Calculated properties

Crystal  Symmetry  System  Functional  Remark  Result
ordered Mg0.5Zn0.5S  Pmc21, orthorhombic  substitutional Nd on the Zn site, in the growth that favours it most  r²SCAN with HSE06 band edges  further charges may be stable  formation energy for EF in the middle of the band gap 0.99 eV
α-quartz silica  -  substitutional Mg on the Si site paired with substitutional N on the O site  PBE0  Mg_Si–N_O can rearrange into a lower defect; the host may rearrange around Mg_Si(0)  binding energy Eb (positive = bound) for Mg_Si^× + N_O^• ⇌ (Mg_Si–N_O)^• 3.86 eV; binding energy Eb (positive = bound) for Mg_Si^× + N_O^× ⇌ (Mg_Si–N_O)^× 2.81 eV